DFT results

GaMo [R-3m, #166] / r²SCAN / D(E) averaged from about 0.2 eV below to about 0.2 eV above EF 0.573 states/eV per atom / average vF 6.155 10⁵ m/s / total energy with respect to the I41/amd structure -40.26 meV/atom
1T-tantalum diselenide / vdW-DF-C09 / D(E) averaged from about 0.2 eV below to about 0.2 eV above EF 0.505 states/eV per atom / average vF 5.387 10⁵ m/s
Pb3SiO [Pm-3m] / PBEsol / D(E) averaged from about 0.2 eV below to about 0.2 eV above EF 0.222 states/eV per atom
AgAuS2 [C2/m], +2.25% biaxial strain in the (010) plane, other dimensions held / r²SCAN+D3(BJ) / D(E) averaged from about 0.2 eV below to about 0.2 eV above EF 0.077 states/eV per atom / strain-induced change in total energy 4.961 meV/atom / average of the two in-plane principal stresses (tension taken as positive) 1.740 GPa
ZrGaCd2 [I4/mmm] / r²SCAN / D(E) averaged from about 0.2 eV below to about 0.2 eV above EF 0.775 states/eV per atom / average vF 4.521 10⁵ m/s
KLaAs [Imm2], at 2 GPa / PBEsol / D(E) averaged from about 0.2 eV below to about 0.2 eV above EF 0.617 states/eV per atom
Mo2Se2TaTe4 [P3m1, #156], lattice parameters set to Mo2VSe2Te4 values / SCAN+rVV10 / D(E) averaged from about 0.2 eV below to about 0.2 eV above EF 0.475 states/eV per atom
Au3BaNi2 [P6/mmm, #191] / PBEsol / D(E) averaged from about 0.2 eV below to about 0.2 eV above EF 0.626 states/eV per atom / modulus of rigidity (Hill average) 46.17 GPa / isotropic Young's modulus in the Voigt–Reuss–Hill (VRH) scheme 122.4 GPa / elastic constant C11 158.4 GPa / elastic constant C12 84.87 GPa / elastic constant C13 95.17 GPa
IrNiPd2Si4 [Pm, #6] / WC / D(E) averaged from about 0.2 eV below to about 0.2 eV above EF 0.247 states/eV per atom
CuCN2 [R-3m], -4.5% uniaxial strain along [0001] / PBEsol / D(E) averaged from about 0.2 eV below to about 0.2 eV above EF 0.462 states/eV per atom / average vF 4.082 10⁵ m/s / strain-induced change in total energy 18.64 meV/atom / uniaxial stress σ (positive in tension) -12.91 GPa
Ga2NbTi2 [P4/mbm, #127] / SCAN+rVV10 / D(E) averaged from about 0.2 eV below to about 0.2 eV above EF 0.933 states/eV per atom
niobium monotelluride (NbTe) [P63/mmc, #194] / TPSS / D(E) averaged from about 0.2 eV below to about 0.2 eV above EF 0.472 states/eV per atom / average vF 4.051 10⁵ m/s
LaMnIn5 [P4/mmm], -1% biaxial strain in the (100) plane / rMS-RPBEl / D(E) averaged from about 0.2 eV below to about 0.2 eV above EF 0.537 states/eV per atom / DOS spin polarization near EF -18.86 % / largest local spin magnetic moment μ_spin 3.321 Bohr magnetons
rock-salt cadmium(II) oxide, -4.5% [001] uniaxial strain, lateral dimensions fixed / vdW-DF3-opt2 / D(E) averaged from about 0.2 eV below to about 0.2 eV above EF 0.144 states/eV per atom / strain-induced change in total energy 20.86 meV/atom / uniaxial stress σ (positive in tension) -12.05 GPa
FeNi3S4 [P-43m, #215], +3% biaxial strain in (001), no Poisson relaxation / LDA / D(E) averaged from about 0.2 eV below to about 0.2 eV above EF 0.605 states/eV per atom / DOS spin polarization near EF 40.46 % / largest local spin magnetic moment μ_spin 0.824 Bohr magnetons
CoCu4Hf [F-43m, #216] / PBEsol / D(E) averaged from about 0.2 eV below to about 0.2 eV above EF 0.860 states/eV per atom / DOS spin polarization near EF -31.33 % / largest local spin magnetic moment μ_spin 0.696 Bohr magnetons